Computed values

formula & symmetry & case & functional & remark & result \\
\hline
ferroelectric strontium bismuth tantalum oxide & - & substitutional Mo on the Ta site & r2SCAN & the spin is unsure & number of unpaired electrons per defect of charge +1 0.0; number of unpaired electrons per defect of charge 0 1; number of unpaired electrons per defect of charge -1 0.0; μ_Mo in the PAW sphere at defect charge state q = 0 0.75 μB \\
beta-trisilicon tetranitride & - & substitutional Hf on the Si site adjacent to substitutional B on the Si site, charge -1, atom: N with 1 B at 1.52 Å, 1 Si at 1.67 Å and 1 Hf at 1.97 Å, 1.5 Å from the defect & HSE06 ΔSCF on r2SCAN geometries & such values missed their lab check & N 1s BE shift referenced to the same crystallographic site in the pristine host -1.74 eV; N 1s core-level binding energy shift relative to the average over N sites in the perfect crystal -2.04 eV \\
the aqueous cleavage of the Ga-O bond of Ga(OH)2(H2O)-OGa(OH)2(H2O) (a cluster model of Ga2O3) by acid hydrolysis with H3O⁺ & - & 3 further explicit waters, etchant at 1 mol/L, hydrolysis & ωB97M-V/SMD//B3LYP-D4 & this method missed its lab check; the change with temperature is unreliable; the metal has fewer neighbors than in many solids, so may react far more easily than its film; the metal may hold too few waters; ωB97M-V's barriers on metals are below measured ones; forms with a further bridge, which can be much lower, were left out & maximum Gibbs energy rise from the reactants or any minimum to a later transition state at 80 °C 43.2 kJ/mol; base-10 logarithm of the per-bond Eyring rate in s⁻¹ at 80 °C and an etchant concentration of 1 mol L⁻¹ 6.5; maximum Gibbs energy rise from the reactants or any minimum to a later transition state at 160 °C 52.0 kJ/mol; base-10 logarithm of the per-bond Eyring rate in s⁻¹ at 160 °C and an etchant concentration of 1 mol L⁻¹ 6.7 \\
AuAl$_{2}$ (gold dialuminide) & Fm$\bar{3}$m & Pd diffusion by exchange with a vacancy, on the Al sublattice, in a pair with one Al vacancy & optB86b-vdW on r2SCAN geometries & the same calculation in r2SCAN missed its lab check & E$_{a}$ for diffusion at constant c$_{v}$ 0.77 eV \\
GeS$_{2}$ in the amorphous state & - & reaction Ge-S + NH3 → Ge-NH2 + H-S of one molecule with one Ge-S bond, with the unreacted molecule near a typical 2.22 Å bond between the Ge to be attacked (4 S neighbors) and the leaving S (2 Ge neighbors, bond angle 100°) & r2SCAN+rVV10 & a learned potential made the glass; other bonds change too & leaving-group distance d(Ge–S_lg) at the attacked Ge 2.22 Å; Ge–N distance (attacked atom to the molecule's N) 5.24 Å; d(N_molecule–H_transferred) 1.03 Å; S(leaving)–H(transferred) distance 3.41 Å \\
AlGaSb$_{2}$ & P$\bar{4}$m2 & substitutional Ca on the Ga site, alloy with an ordered atomic arrangement & HSE06 & not checked against measurements & maximum stable charge state 0.00 e; minimum stable charge q$_{min}$ -1 e \\
otherwise hydrogen-covered (11$\bar{2}$0) face of 4H-SiC & - & band of the Si-H stretch of SiH3 bonded to C (the higher in wavenumber of 2 such; one mode per cell) at the reacting site after the step SiH4(g) → SiH3* + H* (at two bonded surface atoms (bare Si and bare C)), 1.1 nm² supercell & r2SCAN+rVV10 & not checked against measurements; the product may have lower forms & I$_{IR}$ per cell (E ⊥ surface) 13 km/mol \\
AlH(CH$_{3}$)$_{2}$(ads) on (Al,Ir)-terminated IrAl(110) with CH$_{2}$CHCH$_{2}$(ads) already present at 2.9 nm⁻² & - & 1.02 nm² surface supercell & optB88-vdW//rev-vdW-DF2 & the same calculation in rev-vdW-DF2 missed its lab check on clean surfaces & adsorption energy E$_{ads}$ (negative = bound) -2.81 eV \\
Fe-on-Ga substitutional defect near the amorphous Al$_{2}$O$_{3}$/amorphous InGa$_{3}$Zn$_{2}$O$_{8}$ heterointerface & - & 0.4 Å from interface 1 in a-InGa$_{3}$Zn$_{2}$O$_{8}$, coordinated by 4 O & HSE06 & one site in one model; includes a wider rearrangement of the stack; not converged with the cell's size; an unsure charge correction & Hubbard U of the defect level, U_eff, with q = +2 as the middle charge state 0.28 eV; Hubbard U of the defect level, U_eff, with q = +1 as the middle charge state 0.84 eV; Hubbard U of the defect level, U_eff, with q = 0 as the middle charge state 1.35 eV \\
Ta(CH$_{3}$)$_{3}$Cl$_{2}$* → Ta(CH$_{2}$)(CH$_{3}$)$_{2}$Cl$_{2}$* + H* on Al-terminated Al$_{3}$Ta(110) with 17.2 Al/nm² preadsorbed & - & 1.4 nm² surface supercell & RPBE//rev-vdW-DF2 & the barrier may be too high, as the path starts above the reactants' lowest state; a lower path, on which other bonds change too, may exist; it binds differently on the clean surface & change in apparent activation energy relative to the clean surface, both measured from the gas phase 0.75 eV \\
reaction Ti(cyclo[CCHCHCHCH])(CH3)2(Cp)* → Ti(CH3)2(Cp)* + cyclo[CCHCHCHCH]* on Si/Ti-terminated C54-TiSi2(131) (axes a < b < c) & - & - & harmonic transition-state theory on r2SCAN+rVV10//rev-vdW-DF2 & the same calculation in rev-vdW-DF2 missed its lab check on barriers; an adsorbate's ring lies on the surface, and has nearly left its metal & log10(k$_{f}$/s⁻¹) at 200 °C 3.1; log10(k$_{f}$/s⁻¹) at 300 °C 5.0; log10(k$_{f}$/s⁻¹) at 400 °C 6.3 \\
N on O's site with added H near the interface of amorphous Al2O3 on β-Ga2O3(-201) & - & 3.3 Å into the β-Ga2O3 from interface 1 & TASK & one site in one model; the same calculation in HSE06 missed its lab check & charge transition level (CTL) +2/0 with the β-Ga$_{2}$O$_{3}$ VBM set to zero 0.23 eV \\
alpha-beryllium monoxide & - & interstitial Ar atom, lowest-energy state along the hop path & r2SCAN & a rival form or path lies close; not checked against measurements & relaxation volume in charge state 0 23.0 Å³ \\
3C-gallium monophosphide & - & P-on-Ga antisite, charge -1, spin 1/2, about C3v symmetry, nucleus: Ga with 4 P at 2.35 to 2.36 Å, 6.93 Å from the atom with the most spin, mean of 3 alike & PBEsol on HSE06 geometries & - & integrated spin magnetization in the atom's Voronoi volume 0.005 electrons \\
the aqueous cleavage of the Si-C bond of Si(OH)3-CH3 (a cluster model of a low-k organosilicate) by F⁻ & - & 4 further explicit waters, etchant at 1 mol/L, associative path & PBE0-D3(BJ)/SMD//B3LYP-D4 & this method missed its lab check & Gibbs free energy of the reactant complex relative to the separated reactants at 25 °C 8.2 kJ/mol; ΔG‡(TS1) vs. separated reactants (Si–F formation, 25 °C) 56.7 kJ/mol; free energy ΔG of the reaction intermediate referenced to infinitely separated reactants (adduct, 25 °C) 43.9 kJ/mol; G(TS2) − ΣG(isolated reactants) for Si–C bond breaking with H transfer at 25 °C 156.1 kJ/mol; ΔG$_{PC}$ relative to isolated reactants (T = 25 °C) -66.5 kJ/mol \\
Sn segregating to the (21$\bar{3}$1) twin boundary of hexagonal close-packed Ru & - & 0.93 nm² per solute atom & r2SCAN & only its sign was checked against measurements; the host has moments that may be an artifact & free-surface minus interface segregation energy per solute atom (Rice-Wang, negative = embrittling), with the most stable site on either fracture surface -1.95 eV; areal change in separation energy caused by the solute, for the most favorable site on either fracture surface -0.33 J/m² \\
adsorbate-free InAs(001)-β2(2×4) & - & reaction Si2H6(g) → SiH3* + SiH3* (dissociative adsorption) at the two atoms of one dimer (bare As and bare As), upper dimer, 2.96 nm² supercell & HSE06-D3(BJ)//r2SCAN+rVV10 & r2SCAN+rVV10 missed its lab check on barriers & activation barrier from the adsorbed state 1.76 eV; apparent activation energy (TS relative to the separated reactants) 1.20 eV; backward reaction barrier 1.17 eV; effective energy barrier (largest climb from any state to any later state on the path) 1.76 eV \\
wet-chemical oxidation by aqueous AcOOH of the Si-C bond of SiF$_{3}$-CH$_{2}$SiH$_{3}$, a cluster representing SiC or SiCO & - & explicit solvation by 3 extra waters, 1 molar etchant, oxidation in more than one elementary step & r2SCAN-D4/SMD//B3LYP-D4 & this method missed its lab check & maximum Gibbs energy rise from the reactants or any minimum to a later transition state at 25 °C 74.7 kJ/mol; base-10 logarithm of the per-bond Eyring rate in s⁻¹ at 25 °C and an etchant concentration of 1 mol L⁻¹ -0.3 \\
reaction of [Ge(OH)$_{5}$]⁻ with C$_{2}$H$_{6}$O$_{2}$ in water to give [Ge(C$_{2}$H$_{4}$O$_{2}$)(OH)$_{3}$]⁻ and 2 H$_{2}$O & - & ligand, in any protonation state: ethylene glycol & r2SCAN-D4/SMD//B3LYP-D4 with 12 explicit outer waters & not checked against measurements, and ωB97M-V/SMD's mean absolute error on binding constants is 2.5 log units & logarithm of the equilibrium constant (log_10 K) at 25 °C 3.4 \\
initially bare MgO(100), then modified (O replaced by 2 F: 2.8 per nm²) & - & recoil ejection of F from the surface, kick along the outward normal to the F atom, which has 4 F-Mg bonds to the surface and lies 2.01 Å below the highest atom, 1.41 nm² cell at 0 K, one trajectory after a recoil of 17.41 eV & r2SCAN molecular dynamics & - & mag. moment on the F (atomic spheres, 4.09 fs) 0.00 μB; mag. moment on the F (atomic spheres, 8.42 fs) 0.00 μB; mag. moment on the F (atomic spheres, 12.45 fs) 0.00 μB; mag. moment on the F (atomic spheres, 17.79 fs) 0.00 μB; mag. moment on the F (atomic spheres, 24.25 fs) 0.00 μB; mag. moment on the F (atomic spheres, 29.97 fs) 0.00 μB \\
Ni(C$_{2}$H$_{4}$)Cl on Al-terminated Ni$_{2}$Al$_{3}$(10$\bar{1}$1) & - & - & rev-vdW-DF2 & this method missed its lab check; a bond is so stretched that an adsorbate may be little more than its pieces & E$_{f}$ (vs. Ni(s), CH$_{4}$(g), HCl(g), H$_{2}$(g)) -1.11 eV \\
2H-stacked MoSe$_{2}$ (P63/mmc) in which phosphorus substitutes for 2.08% of the selenium atoms (impurity density 6.7×10²⁰ cm⁻³) & - & layered bulk, neutral dopants in a periodic supercell, undoped r2SCAN+rVV10 lattice parameters, without SOC & HSE06 on r2SCAN+rVV10 geometries & not checked against measurements & host-core-aligned shift of the valence band maximum (VBM) with doping 0.197 eV; VBM spectral weight 85 %; phosphorus character of the valence band edge 6.4 %; CBM shift upon doping, with host-core alignment 0.036 eV; conduction-band-edge spectral weight after doping 98 %; P share of the CB edge 0.2 % \\
a free-standing (010) film of 6 cation layers cut from polar orthorhombic (Pca21) ZrO2 & - & polar axis c, with 2 HF taken up on each face per 27 Å² cell & r2SCAN+rVV10 & not checked against measurements & surface stress f$_{xx}$ (x along the 5.08 Å cell edge, tensile > 0) -0.81 N/m; transverse surface stress (90° to the 5.08 Å cell axis, tensile > 0) -0.13 N/m; unsigned shear surface stress along the cell's 5.08 Å side 0.00 N/m \\
dissociation of WCl$_{6}$* into WCl$_{5}$* and Cl* on the Si-terminated (112) surface of tetragonal WSi$_{2}$ precovered with 6.4 Cl atoms/nm² & - & 1.24 nm² surface supercell & harmonic transition-state theory on RPBE//rev-vdW-DF2 & the surface itself rearranges; it may split as it lands; a ligand has nearly left the adsorbed molecule; the layer has a lower arrangement that the search missed; the barrier may be too high, as the path starts above the reactants' lowest state; the layer rearranges into a higher form than its reference, and a lower one may exist; may include a further rebuilding of the surface; may be too fast, as any rise to the separated fragments isn't counted; the reactant is unbound in this method, so this means little & log10(k$_{f}$/s⁻¹) at 200 °C 3.0; log10(k$_{f}$/s⁻¹) at 300 °C 4.6; log10(k$_{f}$/s⁻¹) at 400 °C 5.7 \\
shorted parallel-plate capacitor made of (0001)-oriented WZ Zn$_{0.67}$Mg$_{0.33}$O and (111)-oriented, nitrogen-terminated HfN electrodes & - & 8 cation layers thick, ordered alloy with minority cations in zigzag chains, rock-salt HfN strained to match the film, abrupt interfaces, single domain & PBEsol on r2SCAN+rVV10 geometries & the same calculation in r2SCAN+rVV10 missed its lab check; an electrode reconstructed; a band edge is near the Fermi level in r2SCAN+rVV10, so carriers may spill into the film; includes any change in the interface's bonding & ΔΦ$_{B}$ for electrons (P away from electrode − P toward electrode) 0.60 eV \\
Te-doped AlN (P63mc, 2.78% of N sites substituted, 1.3×10²¹ cm⁻³) & - & neutral dopant array, unrelaxed cell (undoped r2SCAN lattice), site symmetry m, SOC off & TASK on r2SCAN geometries & not checked against measurements & majority-spin energy shift due to doping of the lowest-lying state of the split conduction band bottom -1.939 eV; spectral weight of the lowest sublevel of the split conduction band edge (majority spin) 11 %; ΔE on doping (2nd-lowest sublevel of the split CB edge, majority spin) -0.047 eV; share of spectral weight in the second-lowest sublevel of the split CBM, majority spin 66 %; doping-induced shift of the third-lowest level into which the conduction band edge splits, majority spin 0.799 eV; majority-spin weight of the third-lowest level split from the CBM 8 % \\
OsAl & Pm-3m & Au on Os's site & RPBE on r2SCAN geometries & not checked against measurements & defect formation energy of dissolved Au, chemical potentials fixed by bulk Au and bulk Os -0.18 eV \\
the reaction cod* + O* → cyclo[CH2CH2CHCHCH2CHCHCH]* + OH* on Rh(100) & - & cod: 1,5-cyclooctadiene & RPBE//rev-vdW-DF2 & a lower path, on which other bonds change too, may exist & activation energy relative to the separately adsorbed reactants 1.21 eV \\
a-In–Ga–Zn–O with cation ratio In:Ga:Zn = 3:2:1 & - & In atom (with a share of the trapped electrons; neighbours O at 2.16, 2.16, 2.20 and 2.29 Å; nearest metal Ga at 2.91 Å; 1.46 Å from the defect) at an O vacancy (charge 0; the missing O was bonded to 2 In and 1 Ga; nearest metals In at 1.5 Å, In at 1.8 Å, Ga at 2.2 Å, In at 3.6 Å and Ga at 3.7 Å) & HSE06 ΔSCF on r2SCAN geometries & not checked against measurements; a learned potential made the glass; the structure isn't a minimum in HSE06 & ΔE$_{B}$(In 3d) with respect to the pristine-film In average -0.31 eV \\
alpha-quartz GeO2 & P3121 & F on O's site next to Si on Ge's site, charge 0, spin 1/2, about C1 symmetry, nucleus: O with 2 Ge at 1.74 to 1.75 Å, 3.37 Å from the atom with the most spin & PBEsol on HSE06 geometries & this charge is never the stable one & isotropic ¹⁷O hyperfine constant A$_{iso}$ -11.2 MHz; anisotropic part b of the ¹⁷O hyperfine interaction (A∥ = a$_{iso}$ + 2b) -0.49 MHz; eQV_zz/h at the ¹⁷O nucleus -7.44 MHz; integrated spin magnetization in the atom's Voronoi volume 0.010 electrons \\
the reaction cyclo[C(CH3)(NCH3)N(CH3)SiH]* → SiHN(C(CH3)(NCH3))(CH3)* on Ni/Si-terminated NiSi(010) (axes b < a < c) & - & - & r2SCAN+rVV10//rev-vdW-DF2 & not checked against measurements & Δ$_{r}$E for separately adsorbed species -0.70 eV \\
V_O with added S near the a-Al$_{2}$O$_{3}$/a-InGaZnO$_{4}$ interface & - & within non-crystalline InGaZnO$_{4}$, 0.7 Å from interface no. 2 & TASK & one site in one model; one charge is only metastable; the glass itself may hold the carrier; the passivant doesn't stay bonded at the defect; includes a wider rearrangement of the stack; an unsure charge correction; its depth differs with its charge; the same calculation in HSE06 missed its lab check & +4/+3 trap level above the valence band edge of amorphous InGaZnO$_{4}$ 2.70 eV \\